Simulation summary

## 4H-SiC [P63mc], Rh on Si's site, 4H polytype, charge 0, spin 1/2, on the hexagonal site of Si, about Cs symmetry, nucleus: C with 3 Si at 1.86 to 1.89 Å and 1 Rh at 1.98 Å, 1.98 Å from the atom with the most spin
r2SCAN on HSE06 geometries results
remark: in a test radical the isotropic part was over 25% off the all-electron value
isotropic ¹³C hyperfine coupling a: 3.29 MHz
axial ¹³C hyperfine coupling b (A∥ = a + 2b): 5.78 MHz